DFT results

Formula; Case; Theory; Result
first Si-O hydrolysis transition state (SiO2 cluster model Si(OSiH3)(OH)2-OH, aqueous); "3 further explicit waters, in pure water, associative path; at this point: Si-O forms"; ωB97M-V/SMD//B3LYP-D4; "Si-O Wiberg bond order (bond to the leaving group) 0.71; intrinsic atomic orbital charge on the central Si 1.90 e; intrinsic atomic orbital charge on the leaving O -0.88 e; Si-O Wiberg bond order (forming bond) 0.23"
first transition state of Si-O bond breaking in the aqueous etching of SiO2 by HF (modeled with the SiF3-OSi(OH)3 cluster); "4 further explicit waters, etchant at 1 mol/L, associative path; at this point: Si-F forms and H transfer"; ωB97M-V/SMD//B3LYP-D4; "Si-O Wiberg bond order (bond to the leaving group) 0.78; intrinsic atomic orbital charge on the central Si 2.12 e; intrinsic atomic orbital charge on the leaving O -1.02 e; Si-F Wiberg bond order (forming bond) 0.10"
first transition state in the aqueous cleavage of the Si-O bond of Si(OH)2-O in the ring Si(OH)2O(SiH2O) (a cluster model of strained SiO2) by HF2⁻ with NH4⁺; "3 further explicit waters, etchant at 1 mol/L, its parts already together, associative path; at this point: Si-F forms and H transfer"; ωB97M-V/SMD//B3LYP-D4; "Si-O Wiberg bond order (bond to the leaving group) 0.62; intrinsic atomic orbital charge on the central Si 1.89 e; intrinsic atomic orbital charge on the leaving O -1.02 e; Si-F Wiberg bond order (forming bond) 0.17"
first intermediate in the aqueous cleavage of the Si-O bond of SiF3-OTi(OH)3 (a cluster model of a silicate of Ti) by H3PO4; "3 further explicit waters, etchant at 1 mol/L, associative path; at this point: adduct"; ωB97M-V/SMD//B3LYP-D4; "Si-O Wiberg bond order (bond to the leaving group) 0.69; intrinsic atomic orbital charge on the central Si 2.02 e; intrinsic atomic orbital charge on the leaving O -0.81 e"
first intermediate on the reaction path for Si–O cleavage by OH⁻(aq) in SiO2 modeled as the Si(OH)2F-OSiH3 cluster; "6 further explicit waters, etchant at 1 mol/L, associative path; at this point: adduct"; ωB97M-V/SMD//B3LYP-D4; "Si-O Wiberg bond order (bond to the leaving group) 0.65; intrinsic atomic orbital charge on the central Si 1.87 e; intrinsic atomic orbital charge on the leaving O -1.03 e"
fifth transition state in the aqueous cleavage of the Si-O bond of SiF3-OSi(OH)3 (a cluster model of SiO2) by acid hydrolysis with H3O⁺; "2 further explicit waters, etchant at 1 mol/L, associative path; at this point: Si-O breaks"; ωB97M-V/SMD//B3LYP-D4; "Si-O Wiberg bond order (bond to the leaving group) 0.16; intrinsic atomic orbital charge on the central Si 2.01 e; intrinsic atomic orbital charge on the leaving O -0.86 e"
first intermediate in the aqueous cleavage of the Si-O bond of Si(CH3)2(OH)-OSi(OH)3 (a cluster model of a low-k organosilicate) by HF with H3PO4; "3 further explicit waters, etchant at 1 mol/L, its parts already together, associative path; at this point: adduct"; ωB97M-V/SMD//B3LYP-D4; "Si-O Wiberg bond order (bond to the leaving group) 0.67; intrinsic atomic orbital charge on the central Si 1.71 e; intrinsic atomic orbital charge on the leaving O -1.00 e; Si-F Wiberg bond order (new bond) 0.47"
third transition state in the aqueous cleavage of the Si-O bond of Si(OH)2F-OH by H2F3⁻; "3 further explicit waters, etchant at 1 mol/L, associative path; at this point: Si-O breaks"; ωB97M-V/SMD//B3LYP-D4; "Si-O Wiberg bond order (bond to the leaving group) 0.17; intrinsic atomic orbital charge on the central Si 2.02 e; intrinsic atomic orbital charge on the leaving O -0.79 e"
the first transition state in the aqueous cleavage of the Si-O bond of Si(OSiH3)(OH)2-OSiH3 (a cluster model of SiO2) by acid hydrolysis with H3O⁺; "6 further explicit waters, etchant at 1 mol/L, associative path; at this point: Si-O forms"; ωB97M-V/SMD//B3LYP-D4; "Si-O Wiberg bond order (bond to the leaving group) 0.64; intrinsic atomic orbital charge on the central Si 1.90 e; intrinsic atomic orbital charge on the leaving O -1.01 e; Si-O Wiberg bond order (forming bond) 0.21"
second transition state in the aqueous cleavage of the Si-O bond of SiF3-OH by H2PO4⁻; "3 further explicit waters, etchant at 1 mol/L, associative path; at this point: H transfer"; ωB97M-V/SMD//B3LYP-D4; "Si-O Wiberg bond order (bond to the leaving group) 0.54; intrinsic atomic orbital charge on the central Si 2.03 e; intrinsic atomic orbital charge on the leaving O -0.83 e"
first intermediate in the aqueous cleavage of the Si-O bond of SiF3-OSn(OH)3 (a cluster model of a silicate of Sn) by F⁻; "3 further explicit waters, etchant at 1 mol/L, associative path; at this point: adduct"; ωB97M-V/SMD//B3LYP-D4; "Si-O Wiberg bond order (bond to the leaving group) 0.79; intrinsic atomic orbital charge on the central Si 2.01 e; intrinsic atomic orbital charge on the leaving O -1.06 e"
first intermediate in the aqueous cleavage of the Si-O bond of Si(NH2)(OH)2-OSiH3 (a cluster model of silicon oxynitride) by OH⁻ with N(CH3)4⁺; "3 further explicit waters, etchant at 1 mol/L, its parts already together, associative path; at this point: adduct"; ωB97M-V/SMD//B3LYP-D4; "Si-O Wiberg bond order (bond to the leaving group) 0.53; intrinsic atomic orbital charge on the central Si 1.81 e; intrinsic atomic orbital charge on the leaving O -1.04 e"